Simulation summary

HF-induced cleavage of the Si–H bond in a Si(OSiH3)3-H cluster representing native silicon oxide in water, 1 M etchant, 3 more waters treated explicitly, associative channel by PBE0-D3(BJ)/SMD//B3LYP-D4 (remark: this method missed its lab check; the change with temperature is unreliable) -> log10(k_Eyring/s⁻¹) per bond at 80 °C with 1 mol/L etchant -0.5
scission of the Si-N bond of Si(NH2)2(OH)-NH2 (a Si3N4 model cluster) by OH⁻ in aqueous solution, 1 M etchant, 3 more waters treated explicitly, associative channel by ωB97M-V/C-PCM//B3LYP-D4 (remark: this method missed its lab check; the change with temperature is unreliable; ωB97M-V's Si-N barriers are far below those from measured etch rates) -> log10(k_Eyring/s⁻¹) per bond at 80 °C with 1 mol/L etchant 0.6
aqueous cleavage of the Si-O bond of Si(C3H7)(OH)2-OSiH3 (a cluster model of a low-k film or a silane's monolayer) by acid hydrolysis with H3O⁺, 1 M etchant, 3 more waters treated explicitly, associative channel by PBE0-D3(BJ)/SMD//B3LYP-D4 (remark: this method missed its lab check; the change with temperature is unreliable; probably too high, as the hydronium must stay beside the bond) -> log10(k_Eyring/s⁻¹) per bond at 80 °C with 1 mol/L etchant -2.2, log10(k_Eyring/s⁻¹) per bond at 160 °C with 1 mol/L etchant -1.2
Al-O bond breaking by HCl(aq) in Al2O3 modeled as an Al(OH)F(H2O)-OAl(OH)2(H2O) cluster, pathway with the new ligand coordinating to the metal first, 3 additional explicit waters, preformed etchant complex at 1 mol/L by r²SCAN-D4/SMD//B3LYP-D4 (remark: this method missed its lab check; the change with temperature is unreliable; the metal has fewer neighbors than in many solids, so may react far more easily than its film; the metal may hold too few waters; ωB97M-V's barriers on metals are below measured ones; forms with a further bridge, which can be much lower, were left out) -> base-10 logarithm of the per-bond Eyring rate in s⁻¹ at 80 °C and a pre-associated etchant concentration of 1 mol L⁻¹ 2.2
HF-facilitated water attack on cluster-modeled SiO2 (SiF3-OSiH3) with Si-O bond rupture in an aqueous medium, 1 M etchant, 3 more waters treated explicitly, associative channel by LC-ωPBE-D3(BJ)/SMD//B3LYP-D4 (remark: this method missed its lab check; the change with temperature is unreliable) -> log10(k_Eyring/s⁻¹) per bond at 80 °C with 1 mol/L etchant 4.2
aqueous cleavage of the Si-O bond of SiF3-OAs(OH)2 (a cluster model of arsenic-doped oxide) by F⁻, 1 M etchant, 3 more waters treated explicitly, associative channel by LC-ωPBE-D3(BJ)/SMD//B3LYP-D4 (remark: this method missed its lab check; the change with temperature is unreliable) -> log10(k_Eyring/s⁻¹) per bond at 80 °C with 1 mol/L etchant 7.1
aqueous oxidation of the Si-Si bond of SiF-Si across the dimer of a nine-atom cage cut from Si(100) and capped with H (a cluster model of silicon) by peracetic acid, extra explicit H2O: 3, etchant: 1 mol/L, reaction type: multistep oxidation by ωB97M-V/C-PCM//B3LYP-D4 (remark: this method missed its lab check; the change with temperature is unreliable) -> log10(k_Eyring/s⁻¹) per bond at 80 °C with 1 mol/L etchant -1.4
aqueous cleavage of the Si-N bond of Si(NHSiH3)3-NH2 (a cluster model of silicon nitride) by H2O2 (keeping its O-O bond), 1 M etchant, 3 more waters treated explicitly, associative channel by ωB97M-V/C-PCM//B3LYP-D4 (remark: this method missed its lab check; the change with temperature is unreliable; ωB97M-V's Si-N barriers are far below those from measured etch rates) -> log10(k_Eyring/s⁻¹) per bond at 80 °C with 1 mol/L etchant 2.3
the aqueous cleavage of the Si-H bond of SiF3-H by water, 3 further explicit waters, in pure water, associative path by PBE0-D3(BJ)/SMD//B3LYP-D4 (remark: this method missed its lab check; the change with temperature is unreliable) -> log10 of the Eyring rate constant per bond (s⁻¹) in pure water at 80 °C 3.5, log10 of the Eyring rate constant per bond (s⁻¹) in pure water at 160 °C 3.9
Si–O bond breaking by HF2⁻(aq) in the SiF3-OB(OH)2 cluster model of borosilicate glass, 1 M etchant, 3 more waters treated explicitly, associative channel by ωB97M-V/C-PCM//B3LYP-D4 (remark: this method missed its lab check; the change with temperature is unreliable) -> log10(k_Eyring/s⁻¹) per bond at 80 °C with 1 mol/L etchant 8.6
scission of the Si-N bond of Si(NHSiH3)(NH2)2-NHSiH3 (a Si3N4 model cluster) by HF2⁻ in aqueous solution, 1 M etchant, 3 more waters treated explicitly, associative channel by LC-ωPBE-D3(BJ)/SMD//B3LYP-D4 (remark: this method missed its lab check; the change with temperature is unreliable; probably overstates the barrier, as another protonated group would leave first; ωB97M-V's Si-N barriers are far below those from measured etch rates) -> log10(k_Eyring/s⁻¹) per bond at 80 °C with 1 mol/L etchant 3.9
H3O⁺-assisted cleavage of the Si–N bond of Si(NHSiH3)2(NH2)-NHSiH3 (a Si3N4 model cluster) by HF in water, 3 more waters included explicitly, 1 mol dm⁻³ etchant with its components already associated, proceeds associatively by ωB97M-V/C-PCM//B3LYP-D4 (remark: this method missed its lab check; the change with temperature is unreliable; probably overstates the barrier, as another protonated group would leave first; ωB97M-V's Si-N barriers are far below those from measured etch rates) -> base-10 logarithm of the per-bond Eyring rate in s⁻¹ at 80 °C and a pre-associated etchant concentration of 1 mol L⁻¹ 8.0
SiH2(OH)–OSiH3 + H3PO4 reaction in water (Si–O cleavage, cluster model of hydrogen silsesquioxane), 1 M etchant, 3 more waters treated explicitly, associative channel by LC-ωPBE-D3(BJ)/SMD//B3LYP-D4 (remark: this method missed its lab check; the change with temperature is unreliable) -> log10(k_Eyring/s⁻¹) per bond at 80 °C with 1 mol/L etchant 1.3, log10(k_Eyring/s⁻¹) per bond at 160 °C with 1 mol/L etchant 1.5
aqueous oxidation of the Ge-Ge bond of GeH2(GeH3)-GeH3 (a cluster model of germanium) by H2O2 with NH3, 3 extra explicit H2O, preassociated etchant at 1 mol/L, concerted oxidation by r²SCAN-D4/SMD//B3LYP-D4 (remark: this method missed its lab check; the change with temperature is unreliable; ωB97M-V's barriers for Ge and SiGe are far above those from measured etch rates) -> base-10 logarithm of the per-bond Eyring rate in s⁻¹ at 80 °C and a pre-associated etchant concentration of 1 mol L⁻¹ -3.9
the aqueous cleavage of the Si-Si bond of Si(OH)3-SiH3 (a cluster model of silicon) by HF2⁻, 2 further explicit waters, etchant at 1 mol/L, associative path by DLPNO-CCSD(T)/CBS//B3LYP-D4 plus ωB97M-V/SMD solvation (remark: this method missed its lab check; the change with temperature is unreliable) -> log10(k_Eyring/s⁻¹) per bond at 80 °C with 1 mol/L etchant 3.8
aqueous cleavage of the Si-B bond of SiH2(OH)-BH3⁻ (a cluster model of boron-doped silicon) by HF2⁻, with 3 extra water molecules treated explicitly, 1 mol L⁻¹ etchant, direct pathway involving no adduct by r²SCAN-D4/SMD//B3LYP-D4 (remark: this method missed its lab check; the change with temperature is unreliable; continuum solvation is poor at so high a charge) -> log10(k_Eyring/s⁻¹) per bond at 80 °C with 1 mol/L etchant -2.7
Ga-N bond breaking by HF(aq) in GaN modeled as a Ga(OH)2(H2O)-NHGa(OH)2(H2O) cluster, 3 additional explicit water molecules, 1 M etchant, pathway in which the metal first binds the incoming group by LC-ωPBE-D3(BJ)/SMD//B3LYP-D4 (remark: this method missed its lab check; the change with temperature is unreliable; the metal has fewer neighbors than in many solids, so may react far more easily than its film; the metal may hold too few waters; ωB97M-V's barriers on metals are below measured ones; forms with a further bridge, which can be much lower, were left out) -> log10(k_Eyring/s⁻¹) per bond at 80 °C with 1 mol/L etchant 5.1
V-O bond breaking by HCl(aq) in V2O5 modeled as a VO(OH)2-OVO(OH)2 cluster, pathway with the new ligand coordinating to the metal first, 3 additional explicit waters, preformed etchant complex at 1 mol/L by PBE0-D3(BJ)/SMD//B3LYP-D4 (remark: this method missed its lab check; the change with temperature is unreliable; the metal has fewer neighbors than in many solids, so may react far more easily than its film; the metal may hold too few waters; ωB97M-V's barriers on metals are below measured ones; forms with a further bridge, which can be much lower, were left out) -> base-10 logarithm of the per-bond Eyring rate in s⁻¹ at 80 °C and a pre-associated etchant concentration of 1 mol L⁻¹ 3.4
aqueous cleavage of the Si-O bond of Si(OH)2-O in the ring Si(OH)2O(SiH2O)2 (a cluster model of strained SiO2) by acid hydrolysis with H3O⁺, 1 M etchant, 3 more waters treated explicitly, associative channel by ωB97M-V/C-PCM//B3LYP-D4 (remark: this method missed its lab check; the change with temperature is unreliable; probably too high, as the hydronium must stay beside the bond) -> log10(k_Eyring/s⁻¹) per bond at 80 °C with 1 mol/L etchant -2.6, log10(k_Eyring/s⁻¹) per bond at 160 °C with 1 mol/L etchant -1.6
aqueous cleavage of the Si-F bond of Si(OSiH3)3-F (a cluster model of fluorinated SiO2) by acid hydrolysis with H3O⁺, 1 M etchant, 3 more waters treated explicitly, associative channel by PBE0-D3(BJ)/SMD//B3LYP-D4 (remark: this method missed its lab check; the change with temperature is unreliable; probably too high, as the hydronium must stay beside the bond) -> log10(k_Eyring/s⁻¹) per bond at 80 °C with 1 mol/L etchant -5.1, log10(k_Eyring/s⁻¹) per bond at 160 °C with 1 mol/L etchant -3.8
aqueous cleavage of the Si-C bond of Si(OH)3-CH2SiH3 (a cluster model of SiC or SiCO) by water (helped by ethylenediamine), 1 M etchant, 3 more waters treated explicitly, associative channel by LC-ωPBE-D3(BJ)/SMD//B3LYP-D4 (remark: this method missed its lab check; the change with temperature is unreliable) -> log10(k_Eyring/s⁻¹) per bond at 80 °C with 1 mol/L etchant -7.9
Si–H bond-breaking reaction of Si(SiH3)(OH)2–H, a cluster model for Si, with F⁻(aq), 1 M etchant, 3 more waters treated explicitly, associative channel by r²SCAN-D4/SMD//B3LYP-D4 (remark: this method missed its lab check; the change with temperature is unreliable) -> log10(k_Eyring/s⁻¹) per bond at 80 °C with 1 mol/L etchant 3.4
Ge-O bond breaking by H3PO4(aq) in GeO2 modeled as a GeCl3-OGeH3 cluster, 1 M etchant, 3 more waters treated explicitly, associative channel by LC-ωPBE-D3(BJ)/SMD//B3LYP-D4 (remark: this method missed its lab check; the change with temperature is unreliable) -> log10(k_Eyring/s⁻¹) per bond at 80 °C with 1 mol/L etchant 2.3, log10(k_Eyring/s⁻¹) per bond at 160 °C with 1 mol/L etchant 2.1
Si-Si bond cleavage in SiH(OH)2-SiH3 (a cluster model of silicon) by F⁻ in aqueous solution, 1 M etchant, 3 more waters treated explicitly, associative channel by r²SCAN-D4/SMD//B3LYP-D4 (remark: this method missed its lab check; the change with temperature is unreliable) -> log10(k_Eyring/s⁻¹) per bond at 80 °C with 1 mol/L etchant 4.9